Simulation summary

| crystal | space group | case | theory | result |
|---|---|---|---|---|
| La2Si2O7 | P1 | Cl substituting for O (site 11 of 14), 1 in 28 | SevenNet-0 (machine-learned potential) | substitution energy 3.48 eV |
| Zr3Mn2Zn | P4/mmm | (110) surface, 6.8 Å film | DFT-PBEsol | magnetic moment 0.47 μB per atom |
| VTe2H | R3m, no. 160 | freestanding sheet, 3L | HISS | ionization energy 5.29 eV |
| Au3InSnBi | R3, no. 146 | neutral Au vacancy, 24 atoms per supercell | DFT-PBEsol | mean outward shift of the defect site's first shell of neighbours 0.048 Å; largest shift of a host atom 0.282 Å |